Computed values

- zinc-blende InAs in F-43m, Ga on In's site, neutral: DFT-PBEsol (remark: the host's gap nearly or wholly closes in this functional) longitudinal force constant Φ_L(Ga–As) for the 4 As atoms nearest to Ga 4.5 eV/Å²